Calculated properties

Q: What does r2SCAN+rVV10 give for the band of the antisymmetric C-H stretch of CH3 bonded to N (mixed with the symmetric C-H stretch of CH3 bonded to C; 2 modes per cell) at the reacting site before the step O-Hf(NEtMe)(OH)2* + H2O → O-Hf(OH)3* + HNEtMe (earlier: Hf(NEtMe)4 binds at O-H and loses NEtMe as HNEtMe, then H2O replaces the grafted group's NEtMe with OH, releasing HNEtMe (twice)) on α-cristobalite SiO2(101) with 4.9 single silanols per nm² (1.6 nm² cell) (remark: not checked against measurements)?
A: The infrared intensity (per cell, field normal to the surface) is 19 km/mol.

Task: estimate the r2SCAN+rVV10 result for the band of the O-H stretch of hydrogen-bonded OH bonded to three Al (the 2nd highest in wavenumber of 3 such; one mode per cell) at the reacting site after the step O-H* + SiMe3(NMe2) → O-SiMe3* + HNMe2 on hydroxylated α-Al₂O₃(11̄02) with terminal and bridging OH densities of 4.1 and 4.1 nm⁻² (1.2 nm² cell) (remark: not checked against measurements; the product may have lower forms).
Answer: infrared intensity (per cell, field normal to the surface) 79 km/mol